First-principles data

Compound  Space group  Case  Theory  Remark  Result  measured
baddeleyite (zirconia)  -  300 K  DFT (r2SCAN)  -  lattice thermal conductivity κL in the a direction 9.8 W m⁻¹ K⁻¹; lattice thermal conductivity along [010] 12 W m⁻¹ K⁻¹; κph ∥ c 9.1 W m⁻¹ K⁻¹  thermal conductivity 7.1 W/(m K) (monoclinic, ceramic, 298 K, undoped)
orthorhombic VTi2O4  Fdd2  -  r2SCAN+U and HSE06  -  εs 16  -
orthorhombic V6BaO11  Cmcm  -  r2SCAN+U  -  Ba-projected ⟨ωph⟩ 112 cm^-1; V-projected ⟨ωph⟩ 283 cm^-1; O-projected ⟨ωph⟩ 428 cm^-1  -
CaMg2F6  C2/m  holes  HSE06 + SOC  The holes are so heavy that they may hop rather than move in bands, which the calculation assumes  maximum PF/τ at 300 K 13 ×10¹⁰ W/(m K² s); maximum PF/τ at 600 K 13 ×10¹⁰ W/(m K² s); maximum PF/τ at 900 K 13 ×10¹⁰ W/(m K² s)  -
Sr4AlMoO8  Cmmm  -  r2SCAN+U  -  magnetic moment per atom 0.0 Bohr magnetons per atom  -
monoclinic SnInF3  Cm  -  r2SCAN and r2SCAN+rVV10  -  n for E ∥ (θ = 20° from z, φ = 0° from x) 2.007; refractive index nb (E ∥ b) 2.101; n for E ∥ (θ = 70° from z, φ = 180° from x) 2.118  -
rhombohedral Sr3NaSbO6  R-3c  300 K  DFT (r2SCAN)  -  lattice thermal conductivity κL in the a direction 4.6 W m⁻¹ K⁻¹; lattice thermal conductivity along [010] 4.6 W m⁻¹ K⁻¹; κph ∥ c 5.5 W m⁻¹ K⁻¹  -
monoclinic Cd2Mg2TeSe3  C2  -  r2SCAN+rVV10  without LO-TO splitting  highest phonon wavenumber at q = 0 (without LO–TO splitting) 291 cm^-1  -
Ca3Mn2Ge3O12  I41/a  -  r2SCAN+U  without LO-TO splitting  highest phonon wavenumber at q = 0 (without LO–TO splitting) 815 cm^-1  -
Rh2Ge  Pnma  -  DFT (r2SCAN)  -  maximum phonon energy 32 meV  -
rhombohedral Al2BaSb2O7  R32  hole-type charge carriers  r2SCAN + SOC  -  Seebeck coefficient α for a doping density of 1e+18/cm³ at 900 K 792 μV/K; Seebeck coefficient α for a doping density of 1e+19/cm³ at 900 K 594 μV/K; Seebeck coefficient α for a doping density of 1e+20/cm³ at 900 K 396 μV/K; Seebeck coefficient α for a doping density of 1e+21/cm³ at 900 K 209 μV/K  -
Na2S4O6·2H2O  C2  electrons  r2SCAN + SOC  -  Seebeck coefficient α for a doping density of 1e+18/cm³ at 900 K -734 μV/K; Seebeck coefficient α for a doping density of 1e+19/cm³ at 900 K -535 μV/K; Seebeck coefficient α for a doping density of 1e+20/cm³ at 900 K -335 μV/K; Seebeck coefficient α for a doping density of 1e+21/cm³ at 900 K -125 μV/K  -